Simulation summary

[r2SCAN meta-GGA] Li2SiO3 (Cmc21), (110) surface, 4.7 Å film: surface energy σ = 1.1 J/m²